Calculated properties

With PBEsol, we obtain for CaPbSn2O6 [Pmm2] an electron effective mass m* of 0.26 m0. Calculations on Cu2PbO2 [C2/c] (+2.25% shear strain between [100] and [010]) with PET-MAD-S 1.6 (machine-learned potential) yield a strain energy E_s of 0.396 meV/atom and a shear stress σ_s of 0.396 GPa. With SevenNet-l3i5+D3(BJ) (machine-learned potential), we obtain for potassium hexachloroniobate(V) [F4̄3m] (ε_biax = +0.8% in the (001) plane) a strain energy E_s of 0.137 meV/atom and an average of the two in-plane principal stresses (tension taken as positive) of 0.086 GPa. Calculations on AsPO₅ [Cc] with PBE yield a unit-cell edge length b of 17.34 Å, a unit cell dimension c of 5.017 Å, a calculated density of 2.896 g/cm3, a mean nearest-neighbor separation of 1.588 Å and a conventional unit cell angle β of 123.0 deg.